Relaxed structures from a DFT study of B on C's site at the Si core of the 90° Shockley partial in SiC (F-43m)

They can include metastable forms and reference structures, such as a clean host or a free molecule. Learned potentials proposed many of the starting structures, and made any amorphous part.

The defect in the dipole's cell (BC287Si288, charge +1), relaxed in r2SCAN:
576
Lattice="15.0888 -15.1411 0.0158 16.9147 15.1411 -0.0209 0 0 12.3218" pbc="T T T"
C 8.443 -7.892 0.012
C 13.825 -7.884 0.007
C 19.142 -7.877 0.008
Si 15.609 -7.256 0.007
Si 20.909 -7.253 0.007
C 15.642 -5.365 0.009
C 20.928 -5.381 0.011
Si 22.7 -4.782 0.025
Si 12.08 -4.715 0.009
Si 17.43 -4.737 0.007
C 22.752 -2.898 0.025
C 27.848 -2.914 0.005
C 12.17 -2.815 0.02
C 17.532 -2.847 0.006
Si 14.015 -2.199 0.016
C 2.622 -0.316 0.012
C 14.257 -0.312 0.027
Si 16.075 0.323 0.005
C 16.27 2.21 0.005
C 27.275 2.156 0.002
C 11.072 2.351 -0.004
Si 18.077 2.84 -0.002
Si 12.825 2.905 0.003
C 18.151 4.73 0.002
C 23.55 4.676 0.026
C 12.867 4.769 0.009
Si 19.949 5.348 0.004
Si 25.354 5.323 0.001
Si 14.631 5.381 0.004
C 19.965 7.246 0
C 9.341 7.253 -0.002
C 14.636 7.257 0.007
Si 11.107 7.862 0.021
Si 16.401 7.886 -0.001
Si 21.755 7.876 0.003
C 11.083 9.721 0.048
C 16.362 9.773 -0.007
C 21.729 9.779 -0.01
Si 12.829 10.36 0.005
Si 18.125 10.403 -0.013
Si 10.885 0.51 0.133
Si 23.546 2.751 0.064
Si 24.523 -2.321 0.17
C 25.059 -0.498 0.604
Si 8.753 0.556 1.077
C 26.594 -0.492 1.313
C 8.466 2.371 1.435
C 13.063 -12.937 1.542
Si 14.824 -12.298 1.545
C 14.745 -10.409 1.546
C 20.049 -10.389 1.537
Si 11.134 -9.808 1.549
Si 16.512 -9.774 1.545
C 11.13 -7.89 1.546
C 16.494 -7.888 1.546
C 21.781 -7.885 1.545
Si 12.929 -7.256 1.548
Si 18.264 -7.255 1.547
C 18.292 -5.373 1.547
C 7.541 -5.321 1.541
Si 20.066 -4.754 1.549
Si 9.354 -4.67 1.513
C 20.147 -2.87 1.543
C 3.812 -2.834 1.54
C 9.371 -2.733 1.472
Si 5.591 -2.197 1.541
Si 11.289 -2.158 1.549
Si 16.689 -2.208 1.545
C 22.169 -0.383 1.49
C 16.923 -0.321 1.533
Si 3.485 0.332 1.539
Si 18.754 0.308 1.502
Si 30.182 0.311 1.506
C 3.289 2.219 1.527
C 18.956 2.195 1.531
Si 26.273 2.723 1.549
Si 15.42 2.85 1.546
Si 20.793 2.799 1.534
Si 5.017 2.88 1.506
Si 10.206 2.984 1.511
C 15.491 4.736 1.545
C 20.844 4.702 1.542
C 26.246 4.661 1.536
C 10.226 4.821 1.539
Si 6.708 5.4 1.514
Si 11.996 5.398 1.546
Si 17.273 5.364 1.542
C 22.664 7.239 1.546
C 17.287 7.254 1.54
Si 13.752 7.88 1.548
Si 19.067 7.88 1.538
C 13.716 9.754 1.548
C 19.034 9.776 1.53
Si 15.465 10.397 1.534
Si 20.811 10.407 1.528
C 15.375 12.281 1.52
Si 17.113 12.927 1.516
C 16.901 14.819 1.511
Si 23.549 -7.285 1.553
Si 7.542 -7.249 1.553
C 12.961 -5.352 1.552
C 23.543 -5.441 1.561
Si 25.293 -4.832 1.626
Si 14.767 -4.732 1.55
C 14.868 -2.838 1.555
Si 21.922 -2.272 1.555
Si 26.967 -2.327 1.553
C 5.34 -0.298 1.551
C 11.661 -0.285 1.628
Si 13.456 0.336 1.583
C 13.631 2.223 1.552
Si 22.653 5.318 1.565
C 11.993 7.255 1.558
C 25.264 -2.991 1.715
C 24.386 2.104 1.655
Si 23.92 0.231 1.868
B 8.498 -0.233 2.886
Si 8.436 -2.191 3.039
C 29.286 -0.336 3.005
Si 21.338 0.266 3.019
Si 27.406 0.265 2.96
Si 7.631 2.94 3.012
C 15.734 -12.93 3.081
Si 17.483 -12.29 3.081
C 12.055 -10.425 3.085
C 17.407 -10.408 3.083
Si 13.838 -9.784 3.084
Si 19.16 -9.769 3.079
C 8.441 -7.894 3.093
C 13.824 -7.889 3.086
C 19.138 -7.896 3.084
Si 15.609 -7.259 3.085
Si 20.898 -7.273 3.084
Si 10.233 -7.239 3.083
C 15.643 -5.368 3.087
C 20.904 -5.417 3.088
C 10.249 -5.307 3.073
Si 22.669 -4.842 3.094
Si 6.617 -4.701 3.084
Si 12.072 -4.708 3.09
Si 17.43 -4.738 3.086
C 22.675 -3.018 3.091
C 17.53 -2.851 3.084
C 27.852 -2.899 3.1
C 6.572 -2.785 3.075
C 12.144 -2.804 3.103
Si 2.873 -2.211 3.077
Si 14.009 -2.196 3.097
Si 19.322 -2.225 3.08
C 2.654 -0.317 3.071
C 14.269 -0.309 3.117
C 19.541 -0.338 3.059
Si 0.84 0.32 3.061
Si 16.091 0.322 3.089
Si 6.125 0.433 3.063
Si 10.804 0.448 3.114
C 16.277 2.209 3.082
C 21.657 2.153 3.096
C 27.25 2.162 3.061
C 5.909 2.278 3.054
C 10.999 2.295 3.074
Si 18.083 2.836 3.075
Si 29.039 2.817 3.056
Si 12.795 2.879 3.084
C 18.154 4.728 3.079
C 23.546 4.674 3.127
C 7.599 4.791 3.057
C 12.848 4.751 3.089
Si 19.952 5.347 3.082
Si 25.353 5.319 3.084
Si 9.353 5.418 3.078
Si 14.623 5.371 3.085
C 14.631 7.25 3.087
C 19.968 7.248 3.078
C 9.341 7.264 3.086
Si 11.112 7.859 3.105
Si 16.398 7.883 3.08
Si 21.759 7.879 3.082
C 11.093 9.707 3.131
C 16.361 9.771 3.075
C 21.739 9.789 3.069
Si 12.83 10.364 3.094
Si 18.125 10.402 3.069
C 18.031 12.293 3.058
Si 14.469 12.918 3.052
Si 23.534 2.752 3.184
Si 24.356 -2.345 3.268
C 23.843 -0.513 3.732
C 22.302 -0.503 4.405
C 26.736 -0.379 4.544
C 13.05 -12.94 4.616
Si 14.82 -12.302 4.619
C 14.742 -10.412 4.624
C 20.052 -10.385 4.619
Si 11.152 -9.785 4.626
Si 16.51 -9.777 4.622
C 11.14 -7.877 4.622
C 16.492 -7.891 4.625
C 21.783 -7.88 4.624
Si 7.541 -7.251 4.635
Si 12.934 -7.251 4.624
Si 18.261 -7.259 4.622
Si 23.55 -7.274 4.642
C 12.967 -5.352 4.624
C 18.287 -5.379 4.626
C 23.545 -5.423 4.647
C 7.539 -5.324 4.628
Si 20.06 -4.767 4.625
Si 9.352 -4.68 4.625
Si 14.771 -4.733 4.626
C 20.133 -2.894 4.623
C 3.815 -2.835 4.617
C 14.875 -2.842 4.627
C 9.365 -2.747 4.623
Si 21.905 -2.328 4.613
Si 26.962 -2.27 4.63
Si 5.59 -2.191 4.609
Si 11.259 -2.159 4.646
Si 16.692 -2.208 4.624
C 5.324 -0.288 4.595
C 16.926 -0.321 4.623
Si 3.492 0.335 4.597
Si 18.736 0.312 4.604
Si 30.163 0.309 4.563
Si 13.422 0.351 4.647
Si 8.416 0.562 4.588
C 3.294 2.221 4.601
C 13.628 2.23 4.626
C 18.944 2.201 4.618
C 8.467 2.365 4.619
Si 20.774 2.814 4.621
Si 26.344 2.803 4.634
Si 5.022 2.885 4.606
Si 15.423 2.85 4.621
Si 10.227 2.966 4.633
C 15.492 4.737 4.624
C 20.837 4.713 4.627
C 26.282 4.707 4.619
C 10.225 4.806 4.623
Si 22.646 5.33 4.648
Si 6.71 5.404 4.599
Si 11.997 5.394 4.635
Si 17.276 5.364 4.621
C 22.661 7.245 4.628
C 11.992 7.252 4.643
C 17.289 7.254 4.62
Si 13.754 7.877 4.629
Si 19.069 7.88 4.618
C 13.72 9.749 4.628
C 19.037 9.777 4.61
Si 15.466 10.399 4.614
Si 20.814 10.407 4.609
C 15.376 12.288 4.598
Si 17.117 12.93 4.595
C 16.904 14.822 4.571
Si 25.302 -4.82 4.686
C 25.279 -2.97 4.74
C 11.513 -0.255 4.688
C 24.56 2.139 4.74
Si 24.99 0.259 4.952
Si 21.51 0.258 6.049
Si 8.325 -2.168 6.123
C 2.675 -0.31 6.148
C 7.835 -0.293 6.091
C 19.627 -0.34 6.105
C 29.369 -0.339 6.117
Si 0.84 0.321 6.138
Si 27.572 0.263 6.076
C 21.689 2.154 6.138
C 5.895 2.256 6.148
Si 29.051 2.828 6.148
C 7.584 4.812 6.146
C 18.04 12.3 6.139
Si 14.475 12.909 6.138
C 15.729 -12.929 6.156
Si 17.477 -12.29 6.157
C 12.059 -10.417 6.167
C 17.407 -10.403 6.159
Si 13.841 -9.78 6.166
Si 19.158 -9.75 6.154
C 8.443 -7.891 6.176
C 13.825 -7.884 6.166
C 19.143 -7.876 6.16
Si 15.609 -7.256 6.166
Si 20.908 -7.251 6.164
Si 10.24 -7.249 6.164
C 15.642 -5.365 6.168
C 20.927 -5.379 6.169
C 10.266 -5.335 6.152
Si 22.7 -4.781 6.186
Si 6.601 -4.712 6.168
Si 12.082 -4.716 6.162
Si 17.43 -4.737 6.166
C 22.752 -2.898 6.186
C 27.849 -2.912 6.166
C 6.531 -2.813 6.162
C 12.175 -2.816 6.157
C 17.533 -2.847 6.164
Si 2.886 -2.204 6.16
Si 14.021 -2.198 6.164
Si 19.333 -2.222 6.155
C 14.273 -0.311 6.163
Si 16.084 0.324 6.153
Si 6.07 0.367 6.175
C 16.274 2.211 6.162
C 27.275 2.157 6.162
C 11.085 2.37 6.172
Si 18.079 2.841 6.157
Si 23.546 2.751 6.225
Si 12.838 2.915 6.174
Si 7.593 2.972 6.152
C 18.153 4.731 6.163
C 23.55 4.676 6.188
C 12.874 4.777 6.173
Si 19.951 5.35 6.165
Si 25.353 5.323 6.163
Si 9.35 5.413 6.164
Si 14.637 5.386 6.168
C 19.966 7.249 6.161
C 9.343 7.258 6.165
C 14.64 7.261 6.169
Si 11.109 7.865 6.186
Si 16.405 7.891 6.161
Si 21.756 7.878 6.165
C 11.084 9.724 6.21
C 16.367 9.777 6.155
C 21.731 9.782 6.153
Si 12.831 10.361 6.167
Si 18.131 10.408 6.151
Si 24.523 -2.32 6.331
Si 10.917 0.529 6.318
C 25.058 -0.498 6.766
Si 8.823 0.529 7.412
C 26.595 -0.491 7.473
C 9.412 -2.742 7.624
C 13.064 -12.936 7.699
Si 14.825 -12.298 7.7
C 14.746 -10.408 7.703
C 20.036 -10.364 7.689
Si 11.135 -9.808 7.71
Si 16.513 -9.774 7.702
C 11.132 -7.89 7.707
C 16.495 -7.887 7.704
C 21.776 -7.87 7.704
Si 12.93 -7.255 7.708
Si 18.264 -7.254 7.703
Si 23.547 -7.28 7.717
Si 7.545 -7.241 7.718
C 18.292 -5.372 7.706
C 23.542 -5.437 7.723
C 7.55 -5.306 7.705
C 12.961 -5.35 7.709
Si 20.065 -4.751 7.708
Si 9.367 -4.675 7.674
Si 14.768 -4.73 7.709
C 20.145 -2.868 7.703
C 3.829 -2.82 7.708
C 14.868 -2.835 7.711
Si 21.922 -2.271 7.716
Si 26.967 -2.326 7.714
Si 5.609 -2.153 7.719
Si 11.332 -2.154 7.693
Si 16.689 -2.206 7.703
C 22.168 -0.382 7.651
C 5.332 -0.262 7.746
C 16.924 -0.319 7.69
Si 3.488 0.341 7.707
Si 13.498 0.334 7.726
Si 18.755 0.31 7.661
Si 30.186 0.312 7.659
C 3.27 2.226 7.683
C 13.651 2.224 7.71
C 18.958 2.197 7.691
C 8.46 2.339 7.657
Si 26.274 2.724 7.71
Si 20.795 2.801 7.695
Si 4.984 2.91 7.674
Si 15.43 2.853 7.707
Si 10.212 2.969 7.706
C 15.498 4.739 7.707
C 20.847 4.706 7.703
C 26.248 4.662 7.697
C 10.225 4.811 7.71
Si 22.655 5.322 7.727
Si 6.696 5.421 7.68
Si 11.997 5.394 7.713
Si 17.278 5.368 7.703
C 22.668 7.246 7.708
C 11.992 7.253 7.721
C 17.292 7.259 7.702
Si 13.752 7.88 7.71
Si 19.073 7.888 7.7
C 13.717 9.755 7.709
C 19.043 9.784 7.693
Si 15.466 10.398 7.695
Si 20.822 10.423 7.692
C 15.377 12.283 7.679
Si 17.116 12.929 7.675
C 16.91 14.822 7.656
Si 25.293 -4.83 7.788
C 11.749 -0.295 7.758
C 24.386 2.105 7.816
C 25.264 -2.989 7.877
Si 23.919 0.232 8.029
C 9.117 -0.281 9.08
Si 27.408 0.265 9.119
C 15.722 -12.928 9.241
Si 17.468 -12.287 9.244
C 12.057 -10.424 9.246
C 17.4 -10.404 9.243
Si 13.84 -9.784 9.245
Si 19.151 -9.758 9.241
C 13.825 -7.887 9.246
C 19.134 -7.888 9.244
Si 15.61 -7.258 9.246
Si 20.894 -7.264 9.245
Si 10.238 -7.238 9.245
C 15.642 -5.366 9.248
C 20.902 -5.41 9.249
C 10.256 -5.308 9.236
Si 17.43 -4.738 9.247
Si 6.653 -4.648 9.25
C 17.527 -2.849 9.246
C 6.649 -2.672 9.243
Si 2.867 -2.204 9.238
Si 19.32 -2.224 9.242
Si 8.6 -2.112 9.193
C 2.625 -0.311 9.225
C 19.537 -0.336 9.221
C 29.29 -0.335 9.162
Si 0.827 0.321 9.217
Si 21.336 0.268 9.181
C 11.023 2.243 9.232
C 16.284 2.211 9.244
C 27.251 2.162 9.221
C 5.825 2.358 9.22
Si 18.087 2.839 9.237
Si 29.041 2.817 9.216
Si 12.798 2.862 9.245
Si 7.576 2.969 9.19
C 12.85 4.741 9.25
C 18.16 4.733 9.241
C 7.581 4.817 9.21
Si 25.355 5.321 9.245
Si 9.344 5.415 9.243
Si 14.623 5.367 9.246
Si 19.958 5.354 9.243
C 14.631 7.247 9.247
C 9.34 7.263 9.248
C 19.978 7.261 9.239
Si 16.399 7.883 9.241
Si 21.773 7.898 9.243
C 16.361 9.77 9.235
C 21.764 9.823 9.232
Si 18.125 10.403 9.23
C 18.028 12.293 9.218
Si 14.469 12.918 9.211
C 8.444 -7.891 9.254
Si 22.668 -4.839 9.256
Si 12.077 -4.705 9.251
C 22.674 -3.015 9.252
C 27.852 -2.899 9.26
C 12.157 -2.802 9.264
Si 14.017 -2.191 9.258
C 14.285 -0.306 9.28
Si 16.097 0.324 9.252
Si 10.878 0.353 9.272
Si 6.013 0.506 9.343
C 21.657 2.154 9.258
Si 23.535 2.754 9.346
C 23.547 4.677 9.288
Si 11.11 7.856 9.266
C 11.092 9.706 9.292
Si 12.829 10.363 9.255
Si 24.356 -2.344 9.429
C 23.842 -0.512 9.893
Si 8.098 0.523 10.385
C 22.301 -0.502 10.567
C 26.738 -0.379 10.704
Si 30.159 0.308 10.724
C 8.441 2.329 10.709
C 16.896 14.822 10.733
C 13.047 -12.94 10.779
Si 14.816 -12.302 10.783
C 14.741 -10.411 10.787
C 20.034 -10.363 10.79
Si 11.154 -9.785 10.788
Si 16.509 -9.777 10.786
C 11.141 -7.876 10.784
C 16.491 -7.89 10.788
C 21.777 -7.869 10.784
Si 18.261 -7.258 10.787
Si 23.547 -7.272 10.801
Si 7.544 -7.243 10.794
Si 12.935 -7.249 10.787
C 18.286 -5.379 10.789
C 23.544 -5.421 10.808
C 7.549 -5.31 10.788
C 12.966 -5.349 10.789
Si 20.059 -4.766 10.788
Si 25.302 -4.82 10.846
Si 9.362 -4.672 10.787
Si 14.771 -4.73 10.79
C 20.132 -2.893 10.785
C 3.807 -2.838 10.773
C 14.872 -2.839 10.795
C 9.399 -2.739 10.788
Si 21.904 -2.327 10.774
Si 26.962 -2.27 10.791
Si 5.573 -2.154 10.772
Si 11.287 -2.155 10.821
Si 16.69 -2.207 10.789
C 5.158 -0.288 10.798
C 16.922 -0.32 10.792
Si 3.417 0.331 10.782
Si 13.43 0.343 10.819
Si 18.733 0.313 10.769
C 3.259 2.225 10.772
C 13.637 2.224 10.79
C 18.945 2.202 10.782
Si 15.424 2.848 10.783
Si 20.774 2.815 10.783
Si 26.345 2.804 10.795
Si 4.978 2.911 10.771
Si 10.196 2.913 10.762
C 15.494 4.735 10.785
C 20.839 4.715 10.788
C 26.284 4.707 10.779
C 10.218 4.776 10.774
Si 22.648 5.333 10.808
Si 6.696 5.418 10.756
Si 11.987 5.379 10.791
Si 17.276 5.364 10.781
C 11.988 7.242 10.802
C 17.29 7.254 10.78
C 22.665 7.252 10.788
Si 13.75 7.871 10.789
Si 19.07 7.881 10.779
C 13.717 9.744 10.788
C 19.037 9.775 10.77
Si 15.463 10.396 10.774
Si 20.814 10.413 10.769
C 15.371 12.286 10.758
Si 17.111 12.929 10.754
C 25.279 -2.97 10.901
C 11.573 -0.267 10.871
C 24.561 2.14 10.9
Si 24.991 0.259 11.112
C 7.805 -0.285 12.054
Si 21.51 0.258 12.21
Si 27.572 0.263 12.239
Si 7.587 2.961 12.247
C 15.721 -12.93 12.326
Si 17.47 -12.289 12.327
C 12.059 -10.417 12.329
C 17.404 -10.403 12.328
Si 13.841 -9.78 12.329
Si 19.156 -9.751 12.328
Si 10.239 -7.247 12.325
C 10.265 -5.332 12.316
Si 6.599 -4.712 12.325
C 6.522 -2.817 12.312
Si 2.87 -2.207 12.318
Si 19.332 -2.223 12.318
Si 8.311 -2.139 12.253
C 19.626 -0.34 12.267
C 29.368 -0.339 12.281
Si 0.816 0.318 12.314
Si 6.044 0.349 12.281
C 5.885 2.248 12.286
C 21.689 2.154 12.299
Si 29.051 2.828 12.311
C 7.579 4.809 12.285
Si 9.346 5.404 12.308
C 18.029 12.293 12.298
Si 14.474 12.908 12.3
